Calculated properties

When the (110) fluorite-type Al₂Cu surface (#225) (12.2 Å film) is calculated with PBE, the theoretical band gap is 0.00 eV. Measurements on bulk Al2Cu (Al2Cu type, I4/mcm) find a band gap of 0 eV (a metal, no gap).